PBE predicts that Cd₄S₃Se (space group P3m1) has a lowest zone-centre optic mode frequency (negative when imaginary) of 29.49 cm-1. PBE+D3(BJ) predicts that HgZn₂PBi (space group P4mm) (remark: doubtful) has a unit cell dimension a of 3.791 angstrom.